Simulation summary

With harmonic transition-state theory on RPBE//rev-vdW-DF2, we obtain for the reaction Ru(C2H5)Cp(CO)2* → Ru(C2H4)Cp(CO)2* + H* on Ru(0001) precovered with 5.0 C2H5 per nm² (supercell area of 1.59 nm²) (remark: the layer rearranges into a higher form than its reference, and a lower one may exist; the search may have missed a lower arrangement of the layer; may be too fast, as any rise to the separated fragments isn't counted) a log10 of the unblocked reaction probability per gas-surface encounter at 300 °C (no blocking by the layer) of -42.4. Calculations on the reaction N2H4* → NH2NH* + H* on Mo(110) precovered with 7.1 F per nm² (1.12 nm² cell) with harmonic transition-state theory on RPBE//rev-vdW-DF2 (remark: the layer rearranges into a higher form than its reference, and a lower one may exist; any barrier to entering the layer is left out) yield a log10 of the unblocked reaction probability per gas-surface encounter at 300 °C (no blocking by the layer) of -5.5. With harmonic transition-state theory on r²SCAN+rVV10//rev-vdW-DF2, we obtain for (CH₃)₂NNH₂(ads) → N(CH₃)₂(ads) + NH₂(ads) on N-covered Rh(111), initial N coverage 6.0 atoms nm⁻² (supercell area of 1.01 nm²) (remark: the same calculation in rev-vdW-DF2 missed its lab check on clean surfaces' barriers; the layer has a lower arrangement that the search missed; the layer rearranges into a higher form than its reference, and a lower one may exist; any barrier to entering the layer is left out; the slab's lower magnetic state isn't used) a log10 of the unblocked reaction probability per gas-surface encounter at 300 °C (no blocking by the layer) of 0.0. Calculations on the surface reaction *HF → *F + *H on the Ir(211) surface already carrying 14.6 fluorine atoms per nm² (supercell area of 1.09 nm²) with harmonic transition-state theory on optB88-vdW//rev-vdW-DF2 (remark: the same calculation in rev-vdW-DF2 missed its lab check on clean surfaces' barriers; the layer has a lower arrangement that the search missed; the layer rearranges into a higher form than its reference, and a lower one may exist; only an estimate, as no saddle converged) yield a log10 of the unblocked reaction probability per gas-surface encounter at 300 °C (no blocking by the layer) of -14.3.